crystal	symmetry	functional	volume [Å³ per atom]
ZrTaW2Si8	C222	DFT-PBEsol	14
NaBiS2	Fdd2	DFT-PBEsol	23